{"compound": "MgTiOs2", "space_group": "Cmmm, No. 65", "method": "r²SCAN+SOC", "computed energy band gap [eV]": 0.00}
{"compound": "(111) SrTl3 surface", "space_group": "Pm-3m, No. 221", "system": "14.1 Å thick film", "method": "r2SCAN", "computed energy band gap [eV]": 0.00}